DFT results

amorphous In-Ga-Zn oxide (In:Ga:Zn = 5:1:6), O atom (neighbours In at 2.13 Å (which has 6 O), In at 2.20 Å (6 O), In at 2.25 Å (6 O), In at 2.30 Å (6 O)), defect-free, quenched sample 3, rearranged to a lower form, 1 eV broadening, energy scale calibrated to ZnO's measured peak; LAK with a full core hole on r2SCAN geometries (remark: such values missed their lab check; a learned potential made the glass); O K-edge absorption onset at a cross section of 0.25 Mb: 531.60 eV; O K-edge absorption centroid position in the 528–548 eV window: 537.89 eV; O K-edge XANES peak energy (peak 1 of 3): 533.1 eV; photon energy of O K-edge absorption peak 2 of 3: 535.5 eV; energy of the 3rd of 3 absorption maxima at the oxygen K edge: 537.9 eV